1. slab model of the cubic HfO₂ (110) surface (Fm-3m, free-standing, 12 cation layers), uncovered surfaces, symmetry kept fixed: r2SCAN+rVV10 (remark: not checked against measurements; keeps its phase only while its symmetry is held; the k-mesh can miss a band edge) ionisation potential averaged over the two faces 5.11 eV, electron affinity E_vac − EC (avg. of both sides) 1.51 eV, calculated E_gap (counting any surface states) 3.6 eV
2. Pca2_1 ZrO₂ (010) slab in vacuum (6 cation layers), P ∥ c, 1 × (O → 2 Cl) per face, 27 Å² cell: one-shot HSE06 on r2SCAN+rVV10 orbitals and geometries (remark: not checked against measurements; the k-mesh can miss a band edge) ionisation potential averaged over the two faces 8.50 eV, electron affinity E_vac − EC (avg. of both sides) 4.16 eV, calculated E_gap (counting any surface states) 4.3 eV
3. isolated slab with 8 metal-atom layers built from bulk P21/c Hf₀.₅Zr₀.₅O₂ in the (1̄01) orientation, alternating Hf and Zr planes, 3 NH₃ adsorbed per 35 Å² cell on each surface: one-shot HSE06 on r2SCAN+rVV10 orbitals and geometries (remark: this method missed its lab check; some molecules are loosely bound and turn easily; sensitive to the arrangement of H; the k-mesh can miss a band edge) depth of the bulk valence band maximum below the average of the two surface vacuum levels 5.60 eV
4. freestanding anatase (I41/amd) TiO₂ (112) slab with 6 cation layers, 1 HCl adsorbed on each surface per 29 Å² cell: HSE06 on r2SCAN+rVV10 geometries (remark: not checked against measurements; sensitive to the arrangement of H; the k-mesh can miss a band edge) ionisation potential averaged over the two faces 9.21 eV, electron affinity E_vac − EC (avg. of both sides) 5.58 eV, calculated E_gap (counting any surface states) 3.6 eV
5. freestanding (112̄0)-oriented α-Al₂O₃ (corundum structure, R3̄c) film 6 cation layers thick, indexed using lattice parameters 4.8, 4.8 and 13.0 Å, applied biaxial strain of +2%, nothing adsorbed: r2SCAN+rVV10 (remark: not checked against measurements; the k-mesh can miss a band edge) ionisation potential averaged over the two faces 7.17 eV, electron affinity E_vac − EC (avg. of both sides) 3.23 eV, calculated E_gap (counting any surface states) 3.9 eV